| Formula | System | Theory | Remark | Result |
|---|---|---|---|---|
| gaseous Me2C=CH2 | name: isobutene | G0W0@ωB97X-D3(BJ)//ωB97X-D3(BJ) | not checked against measurements | electron binding energy of occupied level 9, numbered downward from the highest with degenerate levels taken together 22.2 eV; electron binding energy of occupied level 10, numbered downward from the highest with degenerate levels taken together 22.7 eV; electron binding energy of occupied level 11, numbered downward from the highest with degenerate levels taken together 25.6 eV |
| gaseous BF2(OH) | name: difluoro(hydroxy)borane | G0W0@ωB97X-D3(BJ)//ωB97X-D3(BJ) | not checked against measurements | electron binding energy of occupied level 9, numbered downward from the highest with degenerate levels taken together 20.9 eV; electron binding energy of occupied level 10, numbered downward from the highest with degenerate levels taken together 33.5 eV; electron binding energy of occupied level 11, numbered downward from the highest with degenerate levels taken together 38.1 eV; electron binding energy of occupied level 12, numbered downward from the highest with degenerate levels taken together 38.9 eV |